First-principles data

## intermetallic CoPtPdAg (space group Pmmm, No. 47)
DFT-LDA results
density of states within about 0.2 eV of the Fermi level: 1.593 states/eV per atom
mean Fermi velocity: 2.286 10⁵ m/s
spin polarisation near the Fermi level: -74.51 %
largest spin moment on one atom: 1.971 μB

## delta-YH2 (space group Fm-3m)
DFT-LDA results
density of states within about 0.2 eV of the Fermi level: 0.236 states/eV per atom
mean Fermi velocity: 6.145 10⁵ m/s